Calculated properties

[hybrid DFT (HSE06)] monoclinic zirconia (P2_1/c, No. 14), point defect Pt_Zr, charge +2, spin 1, about C1 symmetry, nucleus: Zr with 7 O at 2.05 to 2.28 Å, 3.72 Å from the atom with the most spin (remark: not checked against measurements; a lower, rearranged state exists): ⁹¹Zr quadrupole coupling constant C_Q = -19.2 MHz, η = 0.70
[hybrid DFT (HSE06)] HZO (Pc, No. 7), point defect Au_Hf, polar orthorhombic phase, Hf and Zr in alternate (001) planes, charge -2, spin 1/2, about C1 symmetry, nucleus: Zr with 7 O at 2.05 to 2.23 Å, 3.44 Å from the atom with the most spin (remark: not checked against measurements): ⁹¹Zr quadrupole coupling constant C_Q = -21.3 MHz, η = 0.48